ωB97X-D3(BJ) predicts that the transition state of the gas-phase oxidative addition Rh(hfac)(CO)2 + Si2H6 → Rh(SiH3)2(hfac)(CO)2 (singlet path; hfac: hexafluoroacetylacetonate) has an abs(ν$_{imag}$) of 222 cm⁻¹ and a total Hirshfeld charge of the reactant 1 fragment of 0.09 e. ωB97X-D3(BJ) predicts that the transition state of the gas-phase abstraction Rh(EtCp)(chd) + CH3 → Rh(cyclo[CH2CHCHCHCHCH])(EtCp) + CH4 (doublet path; chd: 1,3-cyclohexadiene) has an abs(ν$_{imag}$) of 1434 cm⁻¹, a total Hirshfeld charge of the reactant 1 fragment of 0.04 e and an excess of spin-up over spin-down electrons on the first reactant's atoms of 0.43. B3LYP-D4/C-PCM predicts that the first transition state in the aqueous cleavage of the Ga-O bond of Ga(OH)2(H2O)-OZn(OH)(H2O)2 (a cluster model of an oxide of In, Ga, Zn or Sn, such as IGZO or ITO) by HF with H3O⁺ (3 further explicit waters, etchant at 1 mol/L, its parts already together, a path on which the metal first binds the new group; at this point: Ga-F forms) has a magnitude of the unstable-mode frequency of 104 cm⁻¹ and a forming Ga–F bond distance of 2.579 Å. ωB97X-D3(BJ) predicts that the TS of the ligand exchange BH$_2$Br(g) + SiH$_4$(g) → BH$_3$(g) + SiH$_3$Br(g) (on the singlet potential energy surface) has an abs(ν$_{imag}$) of 314 cm⁻¹, a B–Si distance for the extra bond between the two reactants of 2.38 Å, a B-Si Mayer bond order (extra bond between the reactants) of 0.26 and a total Hirshfeld charge of the reactant 1 fragment of -0.11 e.